Simulation summary

| Formula | Symmetry | System | Theory | Remark | Result | observed |
|---|---|---|---|---|---|---|
| MoAl | P4/nmm | - | RPA on RPBE's orbitals, for r²SCAN's lowest face | - | surface energy by the RPA 1.33 J/m² | - |
| NiAs-type PtSn | P6₃/mmc | - | r²SCAN+rVV10 | - | density 12.95 g/cm³; energy above competing phases -83 meV/atom; cohesive energy 5.35 eV/atom; states at Fermi level 0.34 per eV per atom | density 13.18 g/cm³ (niggliite, nickeline group) |
| RbNaO | P4/nmm | - | HSE06 | - | computed band gap 3.68 eV | - |
| PuNi₂Ga | P6₃/mmc | - | r²SCAN+rVV10 | - | volume 16.0 Å³ per atom | - |
| Ag2CdGeSe4 | Pc | - | r²SCAN+rVV10 | - | energy of formation -0.35 eV per atom | - |
| Li₂Cu₃Ge | R-3m | - | r²SCAN+rVV10 | - | energy of formation -0.15 eV per atom | - |
| Ba₄FePaO₈ | Cmmm | - | r²SCAN | - | density 6.73 g/cm³; energy above competing phases 20 meV/atom; cohesive energy 6.00 eV/atom | - |
| CaNb2N4 | Pnma | - | r²SCAN | - | volume 12.0 Å³ per atom | - |
| Zr₄Ta₂C₅ | C2/m | (10-1) face | r²SCAN | - | surface energy 1.99 J/m² | - |
| Ba5BiIr4O18 | P1 | - | GGA-PBEsol | - | energy of formation -1.64 eV per atom | - |
| Ba₃Lu₄O₉ | R32 | (01-12) face | the study of adsorption in HSE06 (starting from r²SCAN's structures) | - | adsorption energy of F by HSE06 -0.05 eV | - |
| Ir₇Sn₄B₃ | P6₃/m | - | r²SCAN | - | bulk modulus 215 GPa | - |
| rutile stannic oxide | P4₂/mnm | (110) face | DD-RSH-CAM, as a correction to r²SCAN+rVV10 | - | ionisation energy by DD-RSH-CAM 10.17 eV; electron affinity by DD-RSH-CAM 6.36 eV | SnO2 (P42/mnm): ionisation energy 8.6 eV, electron affinity 4.3 eV |
| Ba6ZrS8 | Fm-3m | - | r²SCAN+rVV10 | - | energy of formation -2.31 eV per atom | - |
| Cs₄SrH₆ | R-3c | - | HSE06 | - | volume 28.8 Å³ per atom | - |
| SrSn₃Te₄ | R-3m | (01-15) face | r²SCAN+rVV10 | - | surface energy 0.37 J/m² | - |
| K₂CdSiS₄ | C2 | - | G0W0 from r²SCAN | - | computed band gap by G0W0 4.50 eV | - |
| LuScN₂ | R-3m | - | HSE06 | - | computed least direct gap 1.75 eV | - |
| alpha-magnesium orthosilicate | - | O vacancy | r²SCAN, against HSE06's band edges | - | O vacancy's donor level below the conduction-band bottom 3.42 eV; defect's deepest level, from the nearer band edge 3.28 eV | - |
| MgC₂ (magnesium acetylide) | P4₂/mnm | - | r²SCAN+rVV10 | - | shear modulus 29 GPa; Young's modulus 79 GPa | - |
| MgZrCl₆ | P-31c | - | r²SCAN+rVV10 | - | net moment 0.00 μB per atom | - |
| LaRhAs | I41md | (110) surface | r²SCAN | - | surface energy 1.08 J/m² | - |
| YbCuAl2 | R-3m | (10-11) surface | r²SCAN | - | adsorption energy of whole CH4 in r2SCAN -0.23 eV | - |
| Mg2PtSi | P63/mmc | - | r²SCAN | - | shear modulus 69 GPa; Young's modulus 170 GPa | - |
| SrZnBi₂ | I4/mmm | O at an interstitial site | r²SCAN+rVV10 | - | binding energy of one added O atom 2.56 eV; volume that one added O atom takes up 15.9 Å³; change of the cell's net moment with one O atom added 0.00 μB | - |
| TiAu₄ | I4/m | - | r²SCAN | - | shear modulus 44 GPa; Young's modulus 121 GPa | - |
| Nb₄GaGeC₂ | P-6m2 | - | r²SCAN | - | volume 14.4 Å³ per atom | - |
| Sm₃TaO₄Br₆ | P6₃/m | - | HSE06 | 4f levels left out | computed least direct gap 3.88 eV | - |
| Mn₁₃Fe₁₁O₃₂ | P-1 | - | r²SCAN+U | - | shear modulus 57 GPa; Young's modulus 153 GPa | - |
| YZr₄N₄ | C2/m | - | r²SCAN+rVV10 | - | bulk modulus 203 GPa | - |
| Fe₃Ga₂ | R-3m | (0001) face | r²SCAN | - | surface energy 1.36 J/m² | - |
| chalcopyrite ZnGeP2 | I-42d | (101) surface | r²SCAN | - | surface energy 0.94 J/m² | - |